First-principles data

Q: What does rev-vdW-DF2 give for WBr<sub>2</sub>(ads) → WBr(ads) + Br(ads) on the W(110) surface?
A: The W-Br distance in the transition state (breaking bond) is 2.93 Å, the magnitude of the transition state's imaginary frequency (rigid slab) is 45 cm-1, the net Bader charge on the adsorbate in the transition state is -0.76 e and the zero-point correction to the forward barrier is -0.01 eV.

Q: What does rev-vdW-DF2 give for splitting of chemisorbed WBr₅ into adsorbed WBr₄ and a bromine adatom on Si-terminated WSi₂(112) with the tetragonal structure (remark: the barrier may be too low, as DFT didn't follow the whole path)?
A: The W-Br distance in the transition state (breaking bond) is 3.55 Å, the magnitude of the transition state's imaginary frequency (rigid slab) is 32 cm-1, the net Bader charge on the adsorbate in the transition state is -1.41 e and the zero-point correction to the forward barrier is -0.01 eV.